Relaxed structures from a DFT study of Hf on Zr's site next to Mg on Zr's site in ZrO2 (P21/c)

They can include metastable forms, forms that only their symmetry keeps from distorting, and reference structures, such as a clean host or a free molecule. Many lattices were held, and may come from another functional. Learned potentials proposed many of the starting structures, and made any amorphous part.

A supercell with the defect (1 Hf, 1 Mg, 96 O and 46 Zr atoms, charge -1, net moment 1 μB), relaxed in HSE06:
144
Lattice="-4.2917 -10.4497 -5.2508 4.2917 -10.4497 5.2508 -11.1685 5.2249 5.2802" pbc="T T T"
Zr -3.401 -10.246 -3.761
O -4.957 -9.126 -2.738
O -4.521 -11.807 -2.467
O -4.489 -6.58 -2.5
O -2.616 -14.774 -1.829
O -7.774 -9.57 -1.832
O -2.618 -9.549 -1.84
O -2.592 -4.243 -1.845
Zr -6.06 -10.67 -1.514
Zr -6.075 -5.478 -1.53
Zr -3.814 -13.29 -1.081
Zr -8.975 -8.07 -1.086
Zr -3.81 -8.068 -1.101
O -2.097 -17.385 -0.784
O -7.258 -12.166 -0.792
O -2.118 -12.154 -0.779
O -7.26 -6.959 -0.784
O -12.406 -6.933 -0.765
O -2.117 -6.916 -0.782
O -0.194 -19.622 -0.101
O -5.379 -14.405 -0.114
O -0.234 -14.399 -0.12
O -10.532 -9.184 -0.103
O -5.385 -9.185 -0.118
O -0.226 -9.166 -0.129
O -10.523 -3.958 -0.104
O -5.394 -3.965 -0.121
O -0.266 -3.936 -0.119
O -4.937 -11.72 0.148
O -10.074 -6.501 0.146
O -4.931 -6.495 0.131
O -3.046 -13.965 0.804
O -8.198 -8.743 0.802
O -3.055 -8.736 0.795
O -13.325 -3.537 0.812
O -8.199 -3.506 0.813
O -3.035 -3.507 0.771
Zr -1.317 -18.101 1.082
Zr -6.505 -12.85 1.116
Zr -1.339 -12.831 1.099
Zr -11.655 -7.616 1.125
Zr -6.492 -7.615 1.116
Zr -1.332 -7.623 1.105
Zr -11.653 -2.388 1.124
Zr -6.503 -2.381 1.125
Hf -1.277 -2.407 1.144
Zr -4.241 -15.463 1.537
Zr 0.912 -15.445 1.515
Zr -4.254 -10.23 1.538
Zr -9.402 -5.006 1.545
Zr -4.225 -4.997 1.532
Zr 0.926 -5.001 1.521
Zr -4.243 0.22 1.526
Zr -9.402 -10.23 1.552
Zr 0.946 -10.23 1.557
O -2.532 -16.583 1.841
O -2.552 -11.352 1.842
O -7.688 -6.123 1.843
O -2.535 -6.128 1.847
O -7.697 -0.888 1.847
O -2.523 -0.914 1.78
O -7.691 -11.352 1.854
O -12.833 -6.127 1.871
O -5.802 -14.33 2.515
O -0.667 -14.349 2.511
O -10.963 -9.098 2.53
O -5.816 -9.103 2.514
O -0.707 -9.118 2.496
O -10.958 -3.878 2.526
O -5.802 -3.88 2.507
O -0.651 -3.882 2.509
O -5.81 1.347 2.517
O -5.349 -17.02 2.77
O -10.507 -11.768 2.781
O -5.363 -11.792 2.775
O -0.229 -11.817 2.756
O -10.503 -6.558 2.776
O -5.356 -6.567 2.76
O -0.204 -6.574 2.752
O -10.519 -1.334 2.779
O -5.367 -1.338 2.761
O -8.607 -14.766 3.436
O -3.48 -14.786 3.436
O -3.492 -9.557 3.432
O -8.628 -9.542 3.43
O 1.625 -9.521 3.398
O -8.626 -4.321 3.429
O -3.469 -4.323 3.417
O -8.645 0.918 3.433
Zr -6.921 -15.896 3.744
Zr -1.775 -10.659 3.726
Zr -1.767 -5.461 3.74
Zr -6.921 -5.448 3.743
Zr -6.946 -0.208 3.743
Zr -12.072 -10.675 3.762
Zr -6.931 -10.676 3.756
Zr -12.078 -5.442 3.755
Zr -12.072 -0.213 3.76
Zr 0.493 -8.085 4.141
Zr -9.849 -13.312 4.178
Zr -4.674 -13.282 4.168
Zr 0.396 -13.321 4.151
Zr -9.825 -8.052 4.18
Zr -4.69 -8.059 4.171
Zr -9.826 -2.836 4.175
Zr -4.678 -2.838 4.167
Zr -9.872 2.462 4.168
O -8.128 -12.152 4.497
O -2.958 -12.168 4.475
O 2.181 -12.071 4.48
O -8.119 -6.932 4.477
O -2.971 -6.943 4.469
O -8.123 -1.706 4.476
O -6.237 -9.189 5.149
O -1.093 -9.193 5.14
O -6.244 -3.958 5.134
O -10.933 -11.707 5.404
O -5.786 -11.725 5.403
O -0.618 -11.732 5.378
O -10.954 -6.495 5.4
O -5.79 -6.493 5.384
O -0.651 -6.485 5.393
O -10.94 -1.257 5.402
O -5.786 -1.271 5.394
O -10.883 3.849 5.516
O -3.909 -3.515 6.047
O -9.06 -8.754 6.05
O -3.91 -8.731 6.057
O 1.234 -8.728 6.058
O -9.05 -3.513 6.053
O -9.05 1.69 6.062
Zr -7.365 -7.573 6.412
Zr -2.202 -7.61 6.367
Zr -7.341 -2.391 6.381
Zr -5.119 -10.207 6.804
Zr -5.133 -5.019 6.822
O -8.566 -11.351 7.133
O -8.588 -6.165 7.107
O -3.382 -6.117 7.101
O -8.552 -0.907 7.12
O -6.694 -9.101 7.786
O -6.633 -3.83 7.754
O -6.174 -6.558 8.004
Mg -7.782 -5.262 8.869
